Q: What does HSE06@PBE give for In₄TeSeS₂ (Pm, monoclinic)?
A: The calculated minimum direct band gap is 1.730 eV.

Task: estimate the PBE result for ordered Hg₀.₅Mg₀.₅S (P3m1, trigonal) (remark: doubtful).
Answer: average high-frequency dielectric constant 6.598 and long-wavelength refractive index n_∞ averaged over polarisation directions 2.569

Q: What does AM05 give for CuPt-type In₀.₅Ga₀.₅P?
A: The V/N is 23.2 Å³ per atom.

Q: What does WC give for Na₃Cl₂Br (Immm, orthorhombic)?
A: The calculated band gap is 4.51 eV.

Q: What does PBEsol give for ordered AlP₀.₄As₀.₆ (R3m, rhombohedral)?
A: The enthalpy of formation is -0.48 eV per atom.

Task: estimate the rev-vdW-DF2 result for ScAlBN₃ (Cmcm, orthorhombic).
Answer: V/N 9.9 Å³ per atom

Task: estimate the rSCAN result for AgNaF₂ (R-3m, rhombohedral) (remark: doubtful: it includes the strain energy of another functional's geometry).
Answer: enthalpy of formation -2.04 eV per atom

Task: estimate the PBEsol result for NiCu (P4/nmm, tetragonal).
Answer: unit-cell edge length a 2.478 angstrom, cell length c 7.044 angstrom, ρ 9.382 g/cc and average nearest-neighbor distance 2.451 angstrom

Q: What does PBE+U give for Mg3CoCr8O16 (Cm)?
A: The unit-cell edge length a is 10.35 angstrom, the b is 6.002 angstrom, the cell length c is 10.35 angstrom and the conventional unit cell angle β is 109.1 degrees.

Task: estimate the PBE0@PBE result for Ga2AsBr (R3m) (-0.5% biaxial strain in the (0001) plane) (remark: doubtful: the step to a band edge, which was taken from another method's bands, may not hold here).
Answer: calculated minimum direct band gap 2.395 eV

Task: estimate the PBE+D3 result for ordered CdSe₀.₂₅Te₀.₇₅ (I-42m, tetragonal) (constrained to the Hg₄SeTe₃ lattice).
Answer: CBM effective mass 0.05 m0

Task: estimate the PBE+D3(BJ) result for zinc-blende germanium carbide.
Answer: V/N 12.0 Å³ per atom